{"formula": "Ba1 Hg2 Na2 O4", "sg": "#125", "xc": "DFT (r2SCAN)", "magnetic moment [μB/atom]": 0.00}
{"formula": "Fe3 N8 Sr8", "sg": "#12", "xc": "DFT (r2SCAN)", "remark": "the magnetic order is undecided", "magnetic moment [μB/atom]": 0.11}
{"formula": "Ca3CoMnO6", "sg": "C2/c", "xc": "r²SCAN+U+rVV10", "magnetic moment [μB/atom]": 0.00}
{"formula": "double perovskite Ba2MgWO6", "sg": "Fm-3m", "xc": "r²SCANh", "magnetic moment [μB/atom]": 0.00}
{"formula": "Al4 Bi2 Ge2 Mn13 O28", "sg": "#12", "xc": "r²SCAN+U", "remark": "the magnetic order is undecided", "magnetic moment [μB/atom]": 0.10}
{"formula": "Al1 In15 S16 Te8", "sg": "#8", "xc": "HSEsol", "magnetic moment [μB/atom]": 0.00}
{"formula": "Al3 Be1 Hf2", "sg": "#166", "xc": "DFT (r2SCAN)", "magnetic moment [μB/atom]": 0.00}
{"formula": "Hf3 N2 Zr1", "sg": "#12", "xc": "DFT-PBEsol", "magnetic moment [μB/atom]": 0.00}
{"formula": "B2 Nb3 Ru5", "sg": "#127", "xc": "DFT (r2SCAN)", "magnetic moment [μB/atom]": 0.00}
{"formula": "Fe4Rh3", "sg": "R-3m", "xc": "DFT (r2SCAN)", "magnetic moment [μB/atom]": 2.18}
{"formula": "In2 Pd1 Sc1", "sg": "#139", "xc": "DFT (r2SCAN)", "magnetic moment [μB/atom]": 0.00}
{"formula": "As6 Rh7 Tb4", "sg": "#229", "xc": "DFT (r2SCAN)", "remark": "4f moments left out", "magnetic moment [μB/atom]": 0.00}
{"formula": "Hf1 Sb1 Zr2", "sg": "#82", "xc": "DFT (r2SCAN)", "magnetic moment [μB/atom]": 0.00}
{"formula": "Hf2Nb3Si4", "sg": "P21/c", "xc": "DFT (r2SCAN)", "magnetic moment [μB/atom]": 0.00}
{"formula": "La4 Si3", "sg": "#220", "xc": "DFT (r2SCAN)", "magnetic moment [μB/atom]": 0.00}
{"formula": "SrBiMnFeO6", "sg": "R3", "xc": "r²SCAN+U+rVV10", "magnetic moment [μB/atom]": 0.80}
{"formula": "Ag2 Hg1 Se3 Si1 Te1", "sg": "#8", "xc": "r²SCAN+rVV10", "magnetic moment [μB/atom]": 0.00}
{"formula": "Cr1 Ge2 S14 Y6", "sg": "#1", "xc": "r²SCAN+rVV10", "remark": "the magnetic order is undecided", "magnetic moment [μB/atom]": 0.17}
{"formula": "Sr2Pt3Al5", "sg": "Ibam", "xc": "DFT (r2SCAN)", "magnetic moment [μB/atom]": 0.00}
{"formula": "ZrTa3C4", "sg": "Cmmm", "xc": "DFT (r2SCAN)", "magnetic moment [μB/atom]": 0.00}
{"formula": "N4S4O2", "sg": "P21/c", "xc": "r²SCAN+rVV10", "magnetic moment [μB/atom]": 0.00}
{"formula": "O15 Po1 Zn16", "sg": "#8", "xc": "B3LYP", "magnetic moment [μB/atom]": 0.00}
{"formula": "Hg3Cd8NbSe12", "sg": "P1", "xc": "r²SCAN+rVV10", "magnetic moment [μB/atom]": 0.00}
{"formula": "Mo11 O48 W1 Zn12", "sg": "#5", "xc": "r²SCANh", "magnetic moment [μB/atom]": 0.00}
{"formula": "D022-TiGa3", "sg": "I4/mmm", "xc": "DFT-PBEsol", "magnetic moment [μB/atom]": 0.00}
{"formula": "Bi15V16SbO64", "sg": "I-4m2", "xc": "DFT (r2SCAN)", "magnetic moment [μB/atom]": 0.00}
{"formula": "Ge1 Sc2 Se1", "sg": "#141", "xc": "DFT (r2SCAN)", "magnetic moment [μB/atom]": 0.00}
{"formula": "Ga4 La1 Sr1", "sg": "#191", "xc": "revTPSS", "magnetic moment [μB/atom]": 0.00}
{"formula": "Al5 O12 Sc3", "sg": "#230", "xc": "DFT (LDA)", "magnetic moment [μB/atom]": 0.00}
{"formula": "Ag8 As7 Ga1 Se16", "sg": "#2", "xc": "r²SCANh", "magnetic moment [μB/atom]": 0.00}
{"formula": "Ir1 Sr1", "sg": "#63", "xc": "r²SCAN+rVV10", "magnetic moment [μB/atom]": 0.00}
{"formula": "Ag1 Ba1", "sg": "#62", "xc": "DFT (r2SCAN)", "magnetic moment [μB/atom]": 0.00}